{"formula": "p(2×2) asymmetric-dimer reconstruction of clean Si(100)", "case": "Si atom (in Cl5Si2; bonded to 3 Cl and Si) of reacted Si2Cl6 (split into Cl5Si2 (on Si) and Cl (on Si)), at a coverage of 0.85/nm²", "xc": "HSE06 ΔSCF on r2SCAN+rVV10 geometries", "remark": "its lab check passed, but had no case like this; other products may be lower", "Si 2p3/2 binding energy (referenced to the vacuum level of the adsorbate-free surface, calibrated to one measured line) [eV]": 107.98, "silicon 2p3/2 core-electron binding energy shift (ΔCEBE) from the same level in the substrate [eV]": 3.68}
{"formula": "dehydrated amorphous SiO₂ with strained, exposed Si sites and 1.4 free OH/nm²", "case": "surface Si atom (bonded to 3 O, and to F of the adsorbate; 1.5 Å below the adsorbate-free surface's top heavy atom) beside reacted HfF4 (split into F2Hf (on O) and 2 × F (on Si)), at a coverage of 0.69/nm²", "xc": "HSE06 ΔSCF on r2SCAN+rVV10 geometries", "remark": "its lab check passed, but had no case like this; one small patch, and a learned potential made the glass; the surface is metastable, as it has a lower form; other products may be lower", "Si 2p3/2 binding energy (referenced to the vacuum level of the adsorbate-free surface, calibrated to one measured line) [eV]": 109.52, "silicon 2p3/2 core-electron binding energy shift (ΔCEBE) from the same level in the substrate [eV]": 0.67}
{"formula": "bare CoSi2(111), ending in a Si-Co-Si trilayer", "case": "surface Si atom (bonded to 2 Co, and to N of the adsorbate; 0.1 Å above the adsorbate-free surface's top heavy atom; one of 2 alike) beside adsorbed atomic N, coverage 0.91 per nm²", "xc": "RPBE ΔSCF on r2SCAN+rVV10 geometries", "remark": "its lab check passed, but had no case like this; a bond of the surface opens", "Si 2p3/2 core-level binding energy relative to E_F (calibrated against one experimental peak) [eV]": 99.43, "silicon 2p3/2 core-electron binding energy shift (ΔCEBE) from the same level in the substrate [eV]": -0.07}